Calculations on an O atom (bonded to 2 In and 2 Ga; 2.77 Å from the defect) at an O vacancy holding one H (charge -1; as H on metal; the missing O was bonded to 2 Ga and 1 Zn; nearest metals Ga at 2.0 Å, Ga at 2.2 Å, In at 2.6 Å, Zn at 2.6 Å and Ga at 3.3 Å) in low-density non-crystalline InGaZnO4 (mass density 5.24 g/cm³) with r2SCAN (remark: not checked against measurements; a learned potential made the glass; it may ionize in a larger cell; metals trap two of the electrons, and in HSE06 such forms are almost never as stable as charge +1; without the cell's charged background, about 0.2 eV higher per unit of positive charge; with the core hole its sign may differ) yield an initial-state O 1s binding-energy shift (relative to its element's mean in the defect-free film) of 0.44 eV and an initial-state O 1s binding-energy shift (relative to the same atom without the defect) of 0.14 eV.